{"compound": "hexagonal NbS4W", "space_group": "P-6m2", "system": "Sb incorporated on the Nb sublattice (Sb_Nb), 1 in 4", "method": "PBE+D3(BJ)", "substitutional energy [eV]": 4.72}
{"compound": "trigonal GaP", "space_group": "P3m1", "system": "Si incorporated on the P sublattice (Si_P), 1 in 18", "method": "MACE-MPA-0 (machine-learned potential)", "substitutional energy [eV]": 1.20}
{"compound": "trigonal InN3Sc2", "space_group": "P-3m1", "system": "Pb incorporated on the In sublattice (Pb_In), under +3% of biaxial strain in the (0001) plane ({111} on the underlying cubic axes), 1 in 4", "method": "SevenNet-0 (machine-learned potential)", "substitutional energy [eV]": 1.90}
{"compound": "rhombohedral Al6O", "space_group": "R-3m", "system": "F incorporated on the O sublattice (F_O), 1 in 4", "method": "SevenNet-0 (machine-learned potential)", "substitutional energy [eV]": 1.29}
{"compound": "BiSbSeTe2", "space_group": "R3m", "system": "As substituting for Se, 1 in 7", "method": "rSCAN", "remark": "doubtful: it includes the strain energy of another functional's geometry", "substitutional energy [eV]": 1.30}
{"compound": "A15 Nb3Ga", "space_group": "Pm-3n", "system": "In substituting for Ga, 1 in 8", "method": "r²SCAN", "remark": "doubtful: it includes the strain energy of another functional's geometry", "substitutional energy [eV]": 0.74}
{"compound": "rhombohedral perovskite GaLaO3", "system": "Si incorporated on the Ga sublattice (Si_Ga), 1 in 6", "method": "PET-OMat-S+D3(BJ) (machine-learned potential)", "substitutional energy [eV]": -1.47}
{"compound": "antifluorite Ir2P", "system": "As incorporated on the P sublattice (As_P), 1 in 8", "method": "optB88-vdW", "remark": "doubtful: it includes the strain energy of another functional's geometry", "substitutional energy [eV]": 1.72}
{"compound": "TaRu2Al", "space_group": "P4/mmm", "system": "Mo substituting for Ta, 1 in 8", "method": "PBE", "substitutional energy [eV]": 1.49}
{"compound": "alpha-N4Si3", "system": "C incorporated on the N sublattice (C_N) (site 3 of 4), 1 in 16", "method": "LDA", "remark": "doubtful: it includes the strain energy of another functional's geometry", "substitutional energy [eV]": 4.87}
{"compound": "rhombohedral Al5GaN6", "space_group": "R3", "system": "Si incorporated on the Al sublattice (Si_Al) (site 3 of 3), 1 in 20", "method": "LDA", "remark": "doubtful: it includes the strain energy of another functional's geometry", "substitutional energy [eV]": 2.98}
{"compound": "cubic AsSiV6", "space_group": "Pm-3", "system": "Al incorporated on the As sublattice (Al_As), 1 in 4", "method": "PET-MAD-S 1.6 (machine-learned potential)", "substitutional energy [eV]": 1.50}
{"compound": "TiW2CN2", "space_group": "P-6m2", "system": "Mn substituting for W, 1 in 8", "method": "PET-OMat-S (machine-learned potential)", "substitutional energy [eV]": 1.11}
{"compound": "cubic NTi3Zn3", "space_group": "Fd-3m", "system": "O incorporated on the N sublattice (O_N), 1 in 4", "method": "PBEsol", "substitutional energy [eV]": -1.55}
{"compound": "orthorhombic MoSe6Te2W3", "space_group": "Pmm2", "system": "I incorporated on the Te sublattice (I_Te), 1 in 4", "method": "MACE-MPA-0+D3(BJ) (machine-learned potential)", "substitutional energy [eV]": 0.14}